* 4H-SiC [P6$_3$mc], Ti on the Si site complexed with a C interstitial, 4H polytype, charge +1, spin 1/2, on the quasi-cubic site of Si, about Cs symmetry, nucleus: Ti with 6 C at 1.98 to 2.59 Å, part of the defect, 2.31 Å from the atom with the most spin: r2SCAN on HSE06 geometries (remark: transition-metal guests' couplings missed their lab check; this charge is never the stable one; the orbital term is left out, and may be large; in a test radical the isotropic part was over 25% off the all-electron value) ⁴⁷Ti anisotropic hyperfine coupling b (A∥ = a + 2b) 4.10 MHz